{"compound": "α-cristobalite SiO2(101) surface with 4.9 single silanol groups per nm²", "system": "intact adsorbed InCl3, surface coverage 0.61 nm⁻²", "method": "r2SCAN on r2SCAN+rVV10 geometries", "change in vacuum level on adsorption (after minus before) [eV]": 0.38}